Simulation summary

Crystal & Space group & System & Functional & Remark & Result \\
\hline
silver tin antimonide AgSnSb & F-43m & (110)-oriented surface, slab thickness = 11.9 Å & HSE06 & doubtful & work function 4.3 eV \\
Zr6Al2P & P-62m & neutral Zr vacancy (11-fold site), 27-atom cell & TM & - & density of states within about 0.4 eV of the Fermi level 0.927 states/eV per atom \\
Rh-Co compound Rh3Co7 & P-6m2 & Zn_Co (site 3 of 4), Zn doping level: 14.3% & HSE06 & doubtful: the run may have ended in a false, metastable or unconverged electronic or spin state & density of states within about 0.4 eV of the Fermi level 0.400 states/eV per atom; spin polarisation near the Fermi level -30.26 %; net spin moment of the cell 13.58 μB; largest spin moment on one atom 2.208 μB \\
Ti-Mo compound TiMo3 & Fm-3m & (110)-oriented surface, slab thickness = 8.8 Å & r2SCAN & - & density of states within about 0.2 eV of the Fermi level 0.929 states/eV per atom \\
Zr-Pt-Ni-Zn compound Zr3PtNi2Zn3 & P31m & Vac_Zr⁰, 27 atoms per supercell & r2SCAN & - & density of states within about 0.4 eV of the Fermi level 0.666 states/eV per atom \\
Y2GeCl2 & R-3m & 2D sheet, 3-layer & vdW-DF2 & - & ionization energy 4.8 eV \\
titanium tantalum aluminum nitride Ti3TaAl2N2 & P3m1 & N_i⁰, 32-atom host supercell, chemical potentials taken from the elemental phases & rev-vdW-DF2 & doubtful: it includes the strain energy of another functional's geometry & defect formation energy -1.3 eV \\
Zr-Ir-Co-Zn compound ZrIrCoZn & F-43m & Pt_Ir, 1/8 substitution & r2SCAN+rVV10 & - & spin polarisation near the Fermi level -4.81 %; largest spin moment on one atom 1.071 μB \\
Ti-Al compound Ti2Al5 & C2/m & (100)-oriented surface, slab thickness = 17.0 Å & PBEsol & - & surface energy 2.0 J/m2 \\
Li3LaAt6 & C2 & Vac_At⁰ (site 3 of 3), 30 atoms per supercell & PBEsol & - & calculated widest gap near the Fermi level 2.359 eV; calculated gap between filled and empty levels 0.172 eV \\
V-Co-Ni compound V3CoNi2 & P4/mmm & - & HSE06 & - & calculated band gap 0.0 eV \\
gold silver indium antimonide Au5Ag2In6Sb2 & P1 & Sn_In (site 4 of 6), 1/12 substitution & MACE-MPA-0 (machine-learned potential) & - & substitution energy 0.1 eV \\
Al3B2P4As & Cm & (010)-oriented surface, slab thickness = 3.6 Å & HISS+SOC & doubtful: it includes the strain energy of another functional's geometry & surface energy 0.7 J/m2 \\
lutetium indium oxide LuInO3 & Pnma & (001)-oriented surface, slab thickness = 10.8 Å & HSE06 & - & ionization energy 6.7 eV \\
ordered SnTe0.25S1.75 & P3m1 & 2D sheet, 2-layer & SCAN+rVV10 & - & calculated smallest direct gap 0.792 eV \\
ordered SrPb2I2.5Br3.5 & Pm & - & HSE06 & doubtful: it includes the strain energy of another functional's geometry & energy of mixing from SrPb2Br6 and SrPb2I6 in the R-3m structure 7.462 meV/atom \\
ordered PbS0.25Se0.75 & Cmmm & Te_Se (site 1 of 2), 1/12 substitution & r2SCAN+rVV10+SOC & doubtful: it includes the strain energy of another functional's geometry & substitution energy 0.5 eV \\
ordered In0.6Al0.4P0.2As0.8 & Imm2 & - & PBEsol & - & calculated band gap 0.6 eV \\
Al2Se2Te & I41md & - & WC & - & calculated widest gap near the Fermi level 2.409 eV; calculated gap between filled and empty levels 2.409 eV \\
InGaS2Se & Cmc21 & - & PET-OMAD-S+D3(BJ) (machine-learned potential) & - & volume 22 Å³/atom \\
orthorhombic GdMnO3 & - & - & PBEsol & not the ground state & energy of formation -2.7 eV/atom \\
Ga3Al2P5 & Imm2 & (100) surface, 7.7 Å film & HSEsol & - & calculated band gap 2.0 eV \\
zirconium palladium silicide ZrPdSi & P-62m & (10-10)-oriented surface, slab thickness = 11.4 Å & r2SCAN+SOC & - & work function 3.2 eV \\
rubidium zinc indium arsenide RbZnInAs2 & C2/m & (100)-oriented surface, slab thickness = 13.5 Å & PBEsol & - & electron affinity 3.4 eV \\